DFT results

Task: estimate the PW91 result for RhSi (rhodium silicide) (P2<sub>1</sub>/c).
Answer: density of states within about 0.2 eV of the Fermi energy 0.095 states/eV per atom